Relaxed structures from a DFT study of these cases:
- an O vacancy near the interface of amorphous Al2O3 on amorphous InGa3Zn2O8
- an O vacancy with added 2 H near the interface of amorphous Al2O3 on amorphous InGa3Zn2O8

They can include metastable forms and reference structures, such as a clean host or a free molecule. Learned potentials proposed many of the starting structures, and made any amorphous part.

A periodic cell (Al52Ga30H2In10O157Zn20, charge +2), relaxed in r2SCAN:
271
Lattice="11 0 0 0 11 0 0 0 25.3497" pbc="T T T"
Ga 8.386 3.952 0.225
O 7.896 9.396 0.24
O 0.352 10.007 0.308
In 2.533 3.923 0.358
Zn 7.526 0.333 0.704
Zn 3.646 0.744 0.695
O 5.67 7.173 0.699
Ga 9.631 9.175 0.945
Ga 5.567 5.235 0.95
Ga 3.469 7.345 0.997
O 8.978 5.524 1.125
O 5.83 3.211 1.205
O 3.711 5.475 1.157
O 1.57 7.797 1.231
In 0.019 6.274 1.291
O 8.945 2.885 1.638
Zn 10.895 2.991 1.647
O 0.388 1.121 1.747
O 3.024 2.369 1.661
O 3.334 10.172 1.729
Zn 1.492 9.757 1.912
O 8.989 10.617 2.139
O 6.254 0.372 2.184
O 9.867 7.858 2.348
O 0.719 4.546 2.377
Ga 6.016 2.114 2.621
Zn 8.337 6.455 2.746
O 3.976 7.864 2.748
O 6.023 5.508 2.795
Ga 10.317 0.467 3.092
O 7.262 8.023 3.118
Zn 8.621 3.738 3.284
Ga 5.638 7.282 3.306
Ga 2.786 2.073 3.421
Ga 3.885 9.947 3.444
In 7.282 10.035 3.444
O 0.37 9.908 3.574
Zn 4.724 4.595 3.835
O 4.62 2.574 3.859
O 0.956 6.802 3.901
O 7.224 2.473 3.98
Ga 10.713 8.153 3.961
O 2.868 0.419 4.112
Ga 1.238 4.899 4.09
O 9.977 1.871 4.266
O 8.697 5.293 4.323
Zn 2.816 7.203 4.266
O 5.426 9.89 4.439
O 1.72 2.993 4.568
O 3.097 5.257 4.674
O 2.947 8.985 4.987
O 8.552 10.724 4.968
O 5.136 7.284 5.127
Zn 1.6 10.422 5.077
Ga 8.3 1.565 5.203
Ga 5.47 2.506 5.548
O 5.863 4.311 5.59
O 9.982 8.03 5.61
Zn 10.707 2.938 5.766
O 0.493 4.737 5.83
Ga 4.605 8.92 5.939
In 7.761 5.06 6.206
O 6.672 1.301 6.28
Zn 4.74 5.878 6.311
O 8.774 2.926 6.472
In 2.414 3.854 6.478
Zn 10.666 6.347 6.551
In 8.989 9.564 6.645
O 0.52 10.359 6.615
O 4.025 2.449 6.736
O 4.447 10.517 7.009
O 6.941 9.18 7.136
O 0.894 2.46 7.395
O 1.279 7.075 7.394
Ga 6.232 10.849 7.388
O 9.127 5.804 7.552
O 6.242 6.039 7.59
Ga 0.816 8.783 7.622
Zn 1.508 0.603 7.675
O 3.605 5.082 7.703
O 4.114 8.085 7.702
O 8.662 0.214 8.124
In 7.868 2.204 8.309
O 10.07 8.826 8.308
Ga 4.361 1.911 8.454
Zn 2.829 6.734 8.566
Ga 3.752 9.797 8.649
In 6.056 7.838 8.671
O 6.011 1.125 8.788
Ga 5.295 4.821 8.828
O 1.926 9.557 8.838
O 3.012 0.801 8.938
O 6.961 3.959 8.951
Ga 0.179 2.68 9.09
Zn 8.665 5.01 9.23
O 9.463 3.14 9.519
O 5.327 9.634 9.65
O 0.062 0.877 9.7
O 4.337 3.281 9.686
Ga 9.463 7.843 9.675
Ga 9.428 10.933 9.809
O 1.365 3.836 9.918
O 4.769 6.311 9.851
O 7.688 7.528 9.885
Zn 1.71 0.061 10.322
O 9.902 6.222 10.415
O 2.085 6.889 10.481
Zn 6.172 0.127 10.572
O 8.059 0.863 10.736
Ga 2.892 3.186 10.808
O 9.828 9.381 10.833
In 0.691 5.476 11.135
O 2.81 9.844 11.269
Zn 7.716 6.505 11.491
In 8.926 2.583 11.63
Ga 4.286 6.168 11.605
O 2.141 1.684 11.665
Ga 2.212 8.239 11.734
H 0.466 3.064 11.791
O 7.983 4.413 11.891
O 3.253 4.599 11.965
O 5.155 0.749 12.143
O 10.739 3.624 12.106
O 5.965 6.111 12.352
Zn 3.462 0.039 12.598
Ga 9.941 8.847 12.585
O 10.063 1.022 12.824
O 3.576 7.47 12.776
O 8.415 7.791 12.845
O 0.651 8.129 12.812
Ga 0.884 1.224 13.095
Al 6.748 4.736 13.062
O 0.892 5.533 13.225
Ga 5.904 1.727 13.43
O 5.556 3.502 13.381
O 7.81 1.98 13.618
Zn 3.725 4.09 13.726
O 1.86 10.828 13.694
O 7.064 10.356 13.963
O 1.128 2.671 14.125
Al 0.137 4.146 14.058
Ga 8.865 0.338 14.154
Al 0.8 6.975 14.189
Ga 7.341 8.495 14.154
O 9.809 9.748 14.184
H 7.972 2.635 14.324
O 7.401 5.424 14.581
Al 3.849 7.529 14.578
O 4.266 5.741 14.929
O 5.872 7.648 14.979
Al 9.166 5.592 15.059
O 10.278 7.11 15.095
O 3.508 9.271 15.052
O 5.511 1.401 15.225
O 2.199 6.926 15.197
Al 2.092 10.414 15.408
O 3.3 3.47 15.521
Al 5.92 5.84 15.64
Al 6.532 10.987 15.59
Al 9.998 8.804 15.728
O 0.991 4.462 15.766
Al 1.485 2.61 15.944
Al 2.629 5.262 15.876
O 8.216 8.508 15.878
O 8.215 0.409 15.962
O 2.327 1.038 16.089
O 0.622 9.552 16.092
Al 4.788 2.769 16.233
O 10.769 2.054 16.42
O 5.853 4.171 16.459
O 5.806 9.755 16.528
O 9.009 5.037 16.723
Al 4.16 9.262 16.728
Al 9.75 3.412 16.781
Al 6.7 8.19 16.822
O 8.052 2.795 17.054
O 4.319 7.604 17.131
O 6.816 6.377 17.153
Al 7.375 4.442 17.368
O 2.881 10.143 17.425
Al 8.136 1.144 17.595
O 2.8 5.362 17.626
O 4.416 1.961 17.704
Al 2.778 1.021 17.943
O 1.731 2.724 17.878
Al 1.143 9.555 17.859
Al 3.101 7.005 18.242
O 6.646 0.519 18.296
O 1.585 7.891 18.266
O 10.403 9.046 18.373
Al 0.06 1.828 18.479
O 10.2 3.428 18.495
Al 1.558 4.41 18.514
O 7.09 8.518 18.504
O 1.076 0.244 18.567
O 9.516 0.757 18.574
O 0.295 5.624 18.686
Al 7.445 6.792 18.957
Al 10.94 7.366 19.05
O 7.661 4.776 19.091
O 9.187 6.775 19.125
Al 5.264 1.493 19.224
Al 9.636 4.997 19.206
Al 6.532 10.001 19.469
Al 9.615 10.22 19.46
O 3.552 0.818 19.644
O 4.855 9.303 19.611
O 3.645 6.79 19.876
O 6.109 2.865 20.13
O 6.131 6.424 20.095
O 0.674 1.938 20.238
O 2.138 4.291 20.198
O 8.114 10.092 20.299
Al 1.137 0.194 20.496
Al 6.273 4.673 20.534
O 5.867 0.414 20.623
O 2.19 9.721 20.57
Al 5.08 7.812 20.66
Al 3.894 10.358 20.718
O 0.364 7.42 20.77
O 9.9 4.752 20.927
O 10.596 10.384 20.861
Al 3.157 5.535 20.981
Al 1.497 3.023 21.3
O 4.58 4.59 21.43
Al 6.694 1.753 21.486
Al 1.871 8.177 21.599
O 6.421 8.602 21.563
Al 0.286 5.813 21.73
O 3.764 8.338 21.883
O 8.378 2.262 21.964
O 7.308 4.848 22.043
Al 7.779 9.554 21.951
O 2.051 6.327 22.073
O 2.901 2.426 22.231
Al 8.883 4.016 22.165
O 1.191 0.445 22.293
O 0.719 4.046 22.462
O 4.069 10.93 22.504
Al 10.797 10.228 22.648
Al 4.312 3.368 22.674
O 9.273 9.058 22.767
O 7.245 0.08 22.886
O 5.785 2.419 22.858
Al 2.659 0.848 23.066
O 10.233 6.066 23.11
O 0.982 8.887 23.087
O 5.139 6.449 23.342
Al 6.699 5.79 23.433
Al 8.563 1.321 23.497
Al 4.336 7.958 23.492
Al 9.437 7.497 23.638
Al 5.515 10.815 23.556
O 10.097 0.518 23.894
O 9.329 3.779 23.916
O 7.733 7.119 24.021
Al 0.072 4.233 24.064
O 5.534 9.151 24.147
O 4.176 3.508 24.421
O 2.207 0.694 24.722
O 3.018 8.06 24.656
Al 5.821 2.61 24.781
O 6.721 4.596 24.811
Al 1.19 8.464 24.832
O 5.232 0.878 24.93
O 7.63 1.927 24.878
O 0.551 2.761 25.07
O 1.05 5.294 25.073
O 10.392 7.824 25.088
Al 6.721 8.195 25.068
Al 0.495 0.884 25.234

A periodic cell (Al52Ga30In10O157Zn20, charge +2), relaxed in HSE06:
269
Lattice="11 0 0 0 11 0 0 0 25.3497" pbc="T T T"
O 7.862 9.413 0.207
Ga 8.282 4.004 0.298
O 0.267 9.929 0.275
O 5.467 7.142 0.356
In 2.478 3.884 0.468
Zn 7.568 0.355 0.685
Zn 3.638 0.671 0.724
Ga 5.492 5.238 0.938
Ga 9.569 9.108 0.942
Ga 3.412 7.326 0.959
O 3.643 5.458 1.119
O 8.93 5.542 1.123
O 5.903 3.238 1.198
O 1.507 7.743 1.171
In 10.983 6.214 1.294
O 8.947 2.905 1.627
O 3.031 2.297 1.684
Zn 10.877 2.889 1.706
O 3.281 10.086 1.722
O 0.343 1.023 1.768
Zn 1.429 9.707 1.9
O 8.982 10.579 2.12
O 6.277 0.385 2.16
O 0.789 4.461 2.301
O 9.846 7.816 2.323
Ga 6.05 2.119 2.627
O 5.968 5.58 2.733
O 3.95 7.79 2.702
Zn 8.268 6.412 2.794
O 7.195 8.038 2.885
Ga 10.275 0.388 3.166
Zn 8.668 3.654 3.362
Ga 5.612 7.341 3.371
Ga 3.847 9.862 3.434
In 7.279 10.02 3.421
Ga 2.848 2.02 3.467
O 0.362 9.841 3.587
O 0.909 6.71 3.779
O 4.659 2.569 3.851
Zn 4.798 4.617 3.915
O 7.264 2.431 3.967
Ga 10.692 8.08 3.955
O 2.886 0.346 4.118
Ga 1.263 4.806 4.062
Zn 2.758 7.125 4.214
O 9.963 1.857 4.282
O 8.616 5.252 4.343
O 5.429 9.665 4.324
O 1.764 2.957 4.557
O 3.091 5.231 4.641
O 2.955 8.884 4.95
O 8.611 10.659 4.912
Zn 1.622 10.329 5.107
Ga 8.267 1.488 5.245
O 5.185 7.181 5.159
Ga 5.453 2.452 5.575
O 5.867 4.259 5.624
O 9.949 7.96 5.583
O 0.471 4.69 5.772
Zn 10.62 2.928 5.879
Ga 4.598 8.797 5.943
O 6.593 1.122 6.113
In 7.744 4.965 6.286
Zn 4.719 5.857 6.429
O 8.703 2.819 6.536
In 2.387 3.83 6.507
Zn 10.659 6.293 6.594
O 0.547 10.246 6.644
O 4.007 2.423 6.728
In 9.028 9.512 6.662
O 4.476 10.397 6.918
O 7.004 9.128 7.173
O 0.889 2.467 7.408
O 1.294 7.008 7.383
Ga 6.234 10.775 7.367
O 9.141 5.676 7.562
Zn 1.389 0.579 7.727
O 3.557 5.046 7.735
O 6.237 5.989 7.669
O 4.144 7.979 7.711
Ga 0.813 8.694 7.709
O 8.794 0.182 8.066
O 10.049 8.676 8.326
Ga 4.365 1.865 8.439
In 7.965 2.139 8.524
Ga 3.769 9.73 8.575
O 6.043 1.101 8.704
Zn 2.749 6.63 8.696
O 3.061 0.665 8.805
In 6.074 7.794 8.753
Ga 5.359 4.788 8.929
O 1.975 9.418 8.884
O 7.032 3.93 8.986
Ga 0.28 2.709 9.169
Zn 8.697 5.005 9.327
O 0.206 0.831 9.586
O 9.578 3.157 9.601
O 4.395 3.256 9.636
O 5.366 9.645 9.556
O 1.448 3.941 9.836
Ga 9.412 7.814 9.781
Ga 9.543 10.93 9.777
O 4.757 6.238 9.977
O 7.649 7.42 10.03
Zn 1.838 10.983 10.297
Zn 6.267 0.121 10.538
O 8.176 0.963 10.548
O 9.881 6.193 10.487
O 1.884 6.809 10.592
Ga 2.941 3.323 10.747
O 9.816 9.383 10.832
In 0.573 5.349 11.316
O 2.772 9.728 11.341
O 2.478 1.665 11.426
In 9.122 2.593 11.75
Ga 4.386 6.068 11.777
Zn 7.73 6.463 11.767
Ga 2.122 8.144 11.823
O 8.118 4.404 12.03
O 3.244 4.591 12.059
O 5.438 0.444 12.231
O 0.07 3.471 12.188
Zn 3.664 10.953 12.491
O 10.461 1.018 12.618
O 6.008 5.866 12.566
Ga 9.892 8.984 12.632
Ga 1.2 1.539 12.767
O 3.586 7.442 12.797
O 8.309 7.992 12.961
O 0.577 8.18 12.978
O 5.6 3.129 13.22
Al 6.817 4.402 13.203
O 8.053 1.848 13.492
O 0.29 5.599 13.525
O 2.051 0.088 13.592
Ga 6.271 1.373 13.581
Zn 3.807 3.587 13.661
Al 0.404 3.897 13.911
O 1.888 2.836 13.973
O 9.633 10.009 14.082
Ga 9.489 0.972 14.271
Ga 7.337 8.801 14.296
Al 0.545 7.074 14.427
O 6.839 10.549 14.515
Al 3.754 7.505 14.573
O 7.224 4.943 14.828
O 10.444 2.702 14.888
O 4.245 5.798 14.998
O 5.888 7.724 15.041
O 3.375 9.215 15.141
O 2.109 6.839 15.175
Al 2.104 10.521 15.216
O 5.489 1.551 15.359
Al 5.908 5.843 15.562
O 10.354 7.678 15.591
O 3.476 3.562 15.741
Al 9.949 9.555 15.783
Al 1.94 2.667 15.852
O 1.017 4.295 15.86
Al 2.717 5.289 15.896
Al 6.299 0.171 16.089
O 9.401 0.325 16.069
O 2.393 1.014 16.121
O 8.189 8.629 16.098
O 0.718 9.86 16.092
Al 10.148 3.712 16.331
O 9.321 5.249 16.43
Al 4.934 2.833 16.459
Al 9.017 6.987 16.561
O 8.525 2.909 16.655
O 5.848 4.27 16.76
Al 7.63 4.44 16.786
Al 3.988 9.204 16.808
O 5.583 9.778 16.786
O 7.085 6.487 16.912
Al 6.454 8.24 16.857
O 4.33 7.561 17.226
Al 8.572 1.298 17.29
O 7.006 0.735 17.551
O 2.726 5.371 17.664
O 2.919 10.181 17.665
O 1.741 2.633 17.836
Al 1.179 9.664 17.845
O 4.405 1.902 17.86
Al 2.779 0.98 18.012
O 10.552 3.524 18.133
O 1.601 7.956 18.226
Al 3.08 6.982 18.313
Al 1.428 4.389 18.424
O 9.196 6.927 18.438
O 10.451 9.23 18.378
O 1.066 0.322 18.644
O 7.877 4.799 18.638
O 6.885 8.321 18.575
O 9.591 1.017 18.684
Al 0.152 1.907 18.684
O 0.306 5.74 18.691
Al 7.349 6.582 18.795
Al 9.648 5.019 18.871
Al 10.956 7.497 18.934
Al 9.617 10.392 19.441
Al 5.051 1.582 19.456
O 4.719 9.174 19.75
Al 6.442 9.65 19.729
O 3.433 0.794 19.854
O 3.61 6.725 19.962
O 6.121 6.246 20.053
O 2.026 4.253 20.165
O 8.138 10.005 20.19
O 6.084 0.444 20.294
O 6.008 2.907 20.254
O 0.621 1.972 20.368
Al 1.099 0.208 20.546
O 1.977 9.645 20.52
O 9.78 4.848 20.639
Al 6.044 4.62 20.741
O 0.138 7.502 20.701
Al 3.676 10.143 20.787
Al 5.043 7.635 20.851
O 10.489 10.538 20.92
Al 2.988 5.494 20.992
Al 1.425 3.081 21.365
O 6.461 8.684 21.388
Al 6.79 1.684 21.513
O 4.385 4.554 21.55
Al 0.054 5.869 21.553
Al 1.675 8.178 21.587
O 3.577 8.455 21.907
Al 7.805 9.661 21.904
O 8.403 2.44 21.963
O 1.809 6.325 21.98
Al 8.924 4.298 22.126
O 7.225 4.887 22.085
O 1.2 0.374 22.327
O 2.743 2.479 22.389
O 0.423 4.055 22.395
O 4.053 10.988 22.438
O 7.123 0.156 22.681
Al 10.722 10.284 22.684
O 5.723 2.369 22.846
Al 4.238 3.298 22.76
O 9.784 6.016 22.816
O 5.171 6.712 22.778
O 9.211 9.127 22.803
Al 2.633 0.822 23.107
O 0.843 8.855 23.073
Al 6.592 5.897 23.404
Al 4.262 8.06 23.478
Al 5.503 10.92 23.487
Al 8.82 1.834 23.592
Al 9.316 7.515 23.585
O 10.106 0.637 23.919
O 9.322 3.664 23.968
O 7.616 7.208 23.987
Al 0.092 4.03 24.104
O 5.493 9.235 24.06
O 4.161 3.512 24.485
O 2.935 8.009 24.603
O 2.194 0.57 24.747
Al 5.796 2.592 24.794
O 6.648 4.697 24.775
Al 1.098 8.406 24.803
O 5.19 0.884 24.921
O 7.593 1.963 24.861
O 0.958 5.221 25.014
O 10.326 7.721 25.012
Al 6.641 8.282 25.037
O 0.617 2.656 25.093
Al 0.495 0.794 25.28

A periodic cell (Al52Ga30In10O157Zn20), relaxed in HSE06:
269
Lattice="11 0 0 0 11 0 0 0 25.3497" pbc="T T T"
Ga 8.403 3.997 0.222
O 7.897 9.369 0.248
In 2.545 3.897 0.311
O 0.356 9.998 0.295
Zn 7.502 0.305 0.69
Zn 3.643 0.746 0.683
O 5.701 7.149 0.716
Ga 5.565 5.221 0.945
Ga 3.451 7.313 0.988
Ga 9.628 9.162 0.953
O 3.708 5.454 1.11
O 8.976 5.551 1.143
O 5.808 3.188 1.186
O 1.561 7.786 1.231
In 0.014 6.269 1.309
O 8.956 2.915 1.608
Zn 10.91 2.995 1.598
O 0.358 1.115 1.714
O 2.993 2.373 1.659
O 3.324 10.191 1.745
Zn 1.485 9.765 1.901
O 8.989 10.602 2.14
O 6.266 0.37 2.195
O 0.646 4.551 2.418
O 9.875 7.86 2.364
Ga 6.04 2.118 2.617
O 3.97 7.844 2.715
O 5.993 5.493 2.791
Zn 8.346 6.446 2.798
Ga 10.307 0.474 3.083
O 7.254 8.014 3.124
Zn 8.661 3.709 3.297
Ga 5.629 7.274 3.279
Ga 2.8 2.081 3.428
Ga 3.879 9.956 3.45
In 7.282 10.021 3.447
O 0.372 9.921 3.573
O 7.258 2.466 3.947
O 4.636 2.564 3.851
Zn 4.732 4.589 3.877
O 0.951 6.797 3.909
Ga 10.727 8.162 3.97
O 2.875 0.428 4.12
Ga 1.231 4.883 4.111
Zn 2.819 7.184 4.236
O 9.969 1.856 4.282
O 8.656 5.26 4.354
O 5.424 9.832 4.415
O 1.742 2.999 4.572
O 3.084 5.251 4.674
O 2.946 8.974 4.947
O 8.544 10.698 4.964
O 5.102 7.247 5.099
Zn 1.61 10.416 5.086
Ga 8.269 1.535 5.207
Ga 5.417 2.48 5.57
O 5.843 4.275 5.617
O 9.971 8.032 5.602
Zn 10.649 2.931 5.835
O 0.475 4.716 5.834
Ga 4.582 8.873 5.925
O 6.606 1.228 6.178
In 7.735 4.982 6.25
Zn 4.722 5.878 6.342
O 8.721 2.861 6.498
In 2.378 3.84 6.512
Zn 10.648 6.341 6.57
O 0.567 10.315 6.64
In 8.989 9.546 6.655
O 3.985 2.434 6.751
O 4.425 10.463 6.973
O 6.95 9.176 7.152
Ga 6.198 10.828 7.337
O 0.874 2.466 7.418
O 1.275 7.057 7.396
O 9.112 5.746 7.535
O 6.221 6.039 7.602
O 3.586 5.066 7.711
O 4.114 8.047 7.696
Ga 0.82 8.758 7.671
Zn 1.42 0.6 7.758
O 8.752 0.201 8.069
O 10.063 8.775 8.309
In 7.906 2.146 8.419
Ga 4.347 1.895 8.464
Zn 2.794 6.698 8.621
Ga 3.748 9.774 8.63
O 6.003 1.102 8.726
In 6.053 7.831 8.687
Ga 5.302 4.81 8.845
O 3.03 0.738 8.918
O 6.969 3.941 8.865
O 1.943 9.487 8.895
Ga 0.216 2.693 9.164
Zn 8.686 4.994 9.256
O 9.496 3.143 9.51
O 0.142 0.842 9.633
O 5.325 9.631 9.622
O 4.355 3.267 9.679
Ga 9.459 7.842 9.718
O 1.452 3.868 9.831
Ga 9.48 10.938 9.781
O 4.776 6.285 9.893
O 7.683 7.505 9.895
Zn 1.773 0.038 10.373
O 9.931 6.215 10.386
O 2.032 6.835 10.53
Zn 6.163 0.149 10.567
O 8.086 0.936 10.555
Ga 2.908 3.223 10.819
O 9.821 9.394 10.833
In 0.65 5.349 11.151
O 2.813 9.797 11.346
Zn 7.689 6.516 11.537
O 2.237 1.704 11.64
In 8.953 2.593 11.689
Ga 4.308 6.147 11.661
O 7.959 4.462 11.831
Ga 2.197 8.187 11.773
O 3.274 4.594 11.996
O 5.17 0.781 12.122
O 10.756 3.567 12.059
O 5.965 6.091 12.428
Zn 3.468 0.095 12.598
Ga 9.942 8.909 12.609
O 10.137 0.994 12.74
O 3.544 7.415 12.838
O 8.41 7.842 12.841
O 0.643 8.162 12.869
Ga 0.893 1.479 12.995
Al 6.795 4.693 13.093
O 0.853 5.527 13.249
Ga 6.025 1.737 13.396
O 7.834 1.915 13.4
O 5.562 3.507 13.407
O 1.829 0.019 13.654
Zn 3.765 4.126 13.772
Al 10.917 4.106 13.758
O 6.986 10.338 13.973
Ga 8.823 0.475 14.075
O 1.024 2.8 14.248
Al 0.765 6.96 14.205
Ga 7.323 8.525 14.155
O 9.733 9.827 14.177
O 7.435 5.441 14.598
Al 3.798 7.479 14.654
O 4.268 5.728 15.007
O 5.865 7.648 15.005
O 3.384 9.248 15.043
Al 9.189 5.622 15.07
O 10.25 7.162 15.093
O 5.512 1.419 15.19
O 2.144 6.814 15.238
Al 2.007 10.464 15.304
Al 6.53 0.015 15.58
O 3.266 3.483 15.558
Al 5.946 5.823 15.643
Al 9.951 8.867 15.692
O 8.211 0.453 15.924
O 8.187 8.538 15.881
Al 1.465 2.568 16.029
Al 2.588 5.201 15.995
O 2.335 1.009 16.095
O 0.595 9.587 16.072
Al 4.809 2.768 16.207
O 0.939 4.363 16.332
O 10.782 1.991 16.547
O 5.916 4.143 16.461
O 5.754 9.791 16.508
O 9.08 5.099 16.745
Al 4.105 9.305 16.68
Al 9.981 3.535 16.791
Al 6.64 8.205 16.779
O 8.244 2.864 17.124
O 4.268 7.646 17.094
O 6.814 6.389 17.15
Al 7.459 4.434 17.345
Al 8.222 1.194 17.539
O 2.902 10.158 17.507
O 4.456 1.948 17.679
O 2.821 5.378 17.715
Al 1.145 9.584 17.837
Al 2.807 1.015 17.962
O 1.804 2.61 17.964
Al 3.082 7.036 18.246
O 6.711 0.559 18.256
O 1.579 7.941 18.286
Al 1.376 4.395 18.362
O 10.396 9.087 18.376
Al 0.099 1.808 18.497
O 10.427 3.535 18.533
O 7.044 8.541 18.456
O 1.07 0.21 18.626
O 9.513 0.79 18.635
O 0.267 5.749 18.726
Al 7.431 6.826 18.92
O 7.695 4.808 19.078
Al 10.922 7.445 19.082
Al 5.31 1.514 19.19
Al 9.642 5.081 19.217
O 9.154 6.852 19.183
Al 6.56 10.055 19.391
Al 9.611 10.239 19.475
O 3.62 0.826 19.646
O 4.924 9.331 19.695
O 3.658 6.846 19.875
O 6.123 2.912 20.104
O 2.046 4.316 20.123
O 6.138 6.444 20.08
O 0.65 1.901 20.287
O 8.102 10.002 20.291
Al 1.115 0.17 20.525
Al 6.279 4.706 20.506
O 5.955 0.464 20.59
O 2.212 9.731 20.613
Al 5.099 7.822 20.698
Al 3.898 10.379 20.712
O 0.355 7.467 20.804
O 9.872 4.786 20.941
Al 3.12 5.521 20.872
O 10.572 10.371 20.894
Al 1.49 3.054 21.246
O 4.553 4.604 21.384
Al 6.699 1.817 21.451
Al 1.891 8.168 21.609
Al 0.299 5.821 21.697
O 6.421 8.507 21.71
O 3.767 8.32 21.918
O 8.376 2.26 21.979
O 7.295 4.845 22.039
O 2.061 6.31 22.021
Al 7.771 9.504 21.953
O 2.888 2.434 22.197
Al 8.875 4.015 22.165
O 1.191 0.4 22.325
O 0.717 4.049 22.441
O 4.092 10.949 22.487
Al 4.303 3.38 22.633
Al 10.797 10.195 22.666
O 5.785 2.439 22.832
O 9.273 9.033 22.781
O 7.254 0.027 22.903
Al 2.664 0.859 23.045
O 10.301 6.071 23.13
O 0.982 8.858 23.105
Al 6.702 5.78 23.438
O 5.137 6.418 23.413
Al 8.539 1.27 23.484
Al 4.349 7.937 23.51
Al 5.526 10.789 23.547
Al 9.457 7.48 23.644
O 10.086 0.501 23.893
O 9.324 3.83 23.915
Al 0.071 4.279 24.033
O 7.756 7.087 24.032
O 5.516 9.143 24.197
O 4.172 3.487 24.385
O 2.214 0.717 24.706
O 3.017 8.04 24.665
Al 5.827 2.599 24.756
O 6.727 4.581 24.815
Al 1.187 8.448 24.839
O 5.232 0.87 24.907
O 7.626 1.897 24.859
O 0.551 2.768 25.032
O 1.051 5.274 25.105
O 10.39 7.816 25.104
Al 6.728 8.167 25.065
Al 0.492 0.885 25.202
